Formula & Space group & Case & Method & Remark & Result \\
\hline
CaCu2P2 & P4/nmm & (100) surface, 6.0 Å film & r²SCAN & - & specific surface energy 0.9 J m⁻² \\
AlCoFe7Nb3 & P3m1, no. 156 & neutral vacant niobium site (next to 12 Fe and 4 Nb), 36-atom supercell & PBEsol & not the ground state; doubtful: the cells may be in different spin or electronic states, so their differences needn't come from the stated change & total spin moment ms of the cell 23.67 μ_B \\
ordered In1.5Al0.5O3 & P-6m2, no. 187 & nitrogen substituting for oxygen (next to 4 In), 1 of 18 replaced & PBEsol & - & substitutional energy 5.1 eV \\
1T-platinum(IV) selenide & - & lutetium substituting for platinum, 1 of 9 replaced & r2SCAN+D3(BJ) & - & substitutional energy -2.5 eV \\